## cubic Si (silicon) (Fd-3m, No. 227), 90° Shockley partial dislocation with an Ga interstitial, Burgers vector 1/6⟨112⟩, line along ⟨110⟩, glide plane (111), core structure: glide set, with the single-period reconstruction, one defect per 15.4 Å of line
r2SCAN results
Ga nearest-neighbour distance at the dislocation core (q = 0): 2.37 angstrom
Löwdin Q(Ga), core site, charge state 0: -0.07 e
Hirshfeld-projected atomic moment of gallium at the dislocation core for defect charge 0: 0.08 μ_B
distance of the lowest-energy site from the dislocation core centre, charge state 0: 0.9 angstrom
percentage excess in Voronoi volume, in the pristine core, at its preferred site in charge state 0: 0.7 %